First-principles data

1. α-quartz SiO2 in P3221, N on O's site next to interstitial Cu, charge 0, atom: N with 2 Si at 1.66 Å and 1 Cu at 1.84 Å, part of the defect: r²SCAN ΔSCF (remark: such values missed their lab check) N 1s core-level shift with respect to N_O in the -1 charge state 2.22 eV, initial-state term of ΔEB(N 1s) (reference: N on the O site, defect charge -1) 2.31 eV, core-hole screening contribution to the N 1s binding-energy shift with respect to substitutional N_O with charge -1 -0.09 eV
2. pristine NiAl(110), N atom (bonded to 2 C and Zr, and to Al of the surface; one of 2 alike) of intact adsorbed Zr(NMe2)4, surface concentration Γ = 1.08 nm⁻²: r²SCAN ΔSCF on r²SCAN+rVV10 geometries (remark: not checked against measurements) N 1s binding energy shift relative to N bonded to 2 C and Zr in gas-phase Zr(NMe2)4, with the work function of the adsorbate-free surface added 0.07 eV, initial-state part of the N 1s shift (relative to N bonded to 2 C and Zr in gaseous Zr(NMe2)4, after adding the adsorbate-free surface's work function) 1.87 eV, final-state (screening) part of the N 1s shift (relative to N bonded to 2 C and Zr in gaseous Zr(NMe2)4, after adding the adsorbate-free surface's work function) -1.80 eV
3. hydroxylated m-HfO2(-111) slab with 2.3 singly coordinated and 2.3 bridge-bonded OH groups per nm² of surface, N atom (bonded to H and 2 C) of intact adsorbed imidazole, surface concentration Γ = 0.76 nm⁻²: r²SCAN ΔSCF on r²SCAN+rVV10 geometries (remark: not checked against measurements) core-level N 1s binding-energy shift (relative to N bonded to H and 2 C in gaseous imidazole) 0.35 eV, initial-state part of the N 1s shift (relative to N bonded to H and 2 C in gaseous imidazole) 1.52 eV, final-state (screening) part of the N 1s shift (relative to N bonded to H and 2 C in gaseous imidazole) -1.17 eV
4. SiO2/GaN (polar faces), N atom (bonded to 1 Si at 1.80 Å and 3 Ga at 1.94 to 1.97 Å; 0.7 Å into the GaN from the interface at the N face (000-1) of GaN) in a stack: r²SCAN ΔSCF on HSE06 geometries (remark: atoms' shifts narrowly missed their lab check; one small model of the interface) N 1s chemical shift from the average binding energy in the bulk-like region of the GaN 0.31 eV
5. SiO2 on Si3N4 (model 2), N atom (bonded to 3 Si at 1.71 to 1.78 Å; 1.8 Å from the defect's centre; 0.6 Å into the amorphous Si3N4 from the interface) at a Si dangling bond (backed by three N) (charge 0; spin moment 1 μB; 2.3 Å into the amorphous Si3N4 from the interface) in a stack: HSE06 ΔSCF (remark: atoms' shifts narrowly missed their lab check; one small model of the interface; the mean of any spin-split line) N 1s binding energy shift with respect to the same atom without the defect -0.09 eV
6. hydroxylated α-Al2O3(0001), with 15.3 bridging OH per nm², N atom (in C6H18N3Zr; bonded to 2 C and Zr; one of 3 alike) of the adsorbed product of the step O-H* + Zr(NMe2)4 → O-Zr(NMe2)3* + HNMe2, coverage 0.73 per nm²: HSE06 ΔSCF on r²SCAN+rVV10 geometries (remark: not checked against measurements; the product may have lower forms) N 1s core-level shift relative to N bonded to 2 C and Zr in gas-phase Zr(NMe2)4 -1.50 eV
7. beta-Si3N4, N_Si defect, charge -1, atom: N with 2 N at 1.34 to 1.37 Å, part of the defect: PBEsol ΔSCF on r²SCAN geometries (remark: such values missed their lab check; less sure, as charge may have moved towards the hole) N 1s BE shift referenced to the mean over N sites in the pristine host 2.36 eV
8. wurtzite AlN in P63mc, Zn on Al's site next to interstitial H, charge 0, atom: N with 1 H at 1.02 Å and 3 Al at 1.89 Å, 1.0 Å from the defect: HSE06 ΔSCF on r²SCAN geometries (remark: such values missed their lab check) N 1s binding energy shift with respect to the pristine bulk 1.10 eV
9. h-BN in No. 194, H_i defect, at the measured lattice, charge -1, atom: N with 3 B at 1.42 to 1.54 Å, 2.2 Å from the defect: r²SCAN ΔSCF (remark: such values missed their lab check) N 1s binding energy shift with respect to the pristine bulk -1.97 eV, initial-state contribution to the N 1s core-level shift relative to the perfect crystal -1.88 eV, final-state contribution to the N 1s core-level shift relative to the perfect crystal -0.09 eV
10. bare, unpassivated (-111) surface of the monoclinic polymorph of ZrO2, N atom (bonded to H and 2 Si, and to Zr of the surface; donating an H bond to O) of intact adsorbed SiMe3(NHSiMe3), surface concentration Γ = 0.75 nm⁻²: r²SCAN ΔSCF on r²SCAN+rVV10 geometries (remark: not checked against measurements; at best metastable, as a reacted form is lower) core-level N 1s binding-energy shift (relative to N bonded to H and 2 Si in gaseous SiMe3(NHSiMe3)) 0.17 eV, initial-state part of the N 1s shift (relative to N bonded to H and 2 Si in gaseous SiMe3(NHSiMe3)) 1.52 eV, final-state (screening) part of the N 1s shift (relative to N bonded to H and 2 Si in gaseous SiMe3(NHSiMe3)) -1.35 eV
11. adsorbate-free W (110) facet, N atom (in C2H6N; bonded to 2 C, and to 2 W of the surface) of the adsorbed product of the step Ti(NMe2)4 → Ti(NMe2)3* + NMe2*, surface concentration Γ = 0.88 nm⁻²: PBEsol ΔSCF on r²SCAN+rVV10 geometries (remark: not checked against measurements; the product may have lower forms) ΔBE(N 1s) relative to N bound to 2 C and Ti in TDMAT vapor, with the surface's pre-adsorption work function φ added 0.75 eV
12. Al0.25Ga0.75N/GaN(0001) with the Al0.25Ga0.75N coherently strained to the substrate, N atom (bonded to 1 Al at 1.89 Å and 3 Ga at 1.95 Å; 5.1 Å from the defect's centre; 4.2 Å into the Al0.25Ga0.75N from the interface at the N face (000-1) of GaN) at an N vacancy (charge 0; spin moment 1 μB; 0.9 Å into the GaN from the interface at the N face (000-1) of GaN) in a stack: r²SCAN ΔSCF on HSE06 geometries (remark: atoms' shifts narrowly missed their lab check; one small model of the interface; the alloy is an ordered stand-in; the mean of any spin-split line; includes this model's interface dipole) N 1s binding energy minus its average over interior sites of the GaN without the defect -0.08 eV
13. α-GaN, F_N defect, charge 0, atom: N with 4 Ga at 1.91 to 1.97 Å, 3.4 Å from the defect: HSE06 ΔSCF on r²SCAN geometries (remark: such values missed their lab check) N 1s binding energy shift with respect to the pristine bulk 0.25 eV
14. pristine RuAl(110), N atom (in C6H18N3Si; bonded to 2 C and Si, and to Ru of the surface) of reacted SiH(NMe2)3 (split into C6H18N3Si (on Ru) and H (on Ru)), surface concentration Γ = 1.00 nm⁻²: RPBE ΔSCF on r²SCAN+rVV10 geometries (remark: not checked against measurements; other products may be lower) N 1s binding energy shift with respect to N bound to 2 C and one Si in gaseous tris(dimethylamino)silane after addition of the adsorbate-free substrate's work function -0.33 eV
15. Si(100)-(2×1), with one Cl on each dimer atom, N atom (bonded to H and 2 C) of intact adsorbed imidazole, coverage 0.85 per nm²: PBEsol ΔSCF on r²SCAN+rVV10 geometries (remark: not checked against measurements; a bond of the surface opens; less sure, as electrons probably drifted into a level that the hole pulls down) core-level N 1s binding-energy shift (relative to N bonded to H and 2 C in gaseous imidazole) 0.53 eV
16. adsorbate-free Al (111) facet, N atom (bonded to 2 C and Hf; one of 2 alike) of intact adsorbed Hf(NMe2)4, surface concentration Γ = 0.91 nm⁻²: r²SCAN ΔSCF on r²SCAN+rVV10 geometries (remark: not checked against measurements; the hole is probably overscreened in this small cell; a charge-transfer final state, so the main line may lie higher) N 1s XPS chemical shift vs. N bonded to 2 C and Hf in tetrakis(dimethylamido)hafnium vapor with the work function of the adsorbate-free surface added -0.28 eV, final-state (screening) part of the N 1s shift (relative to N bonded to 2 C and Hf in gaseous Hf(NMe2)4, after adding the adsorbate-free surface's work function) -1.68 eV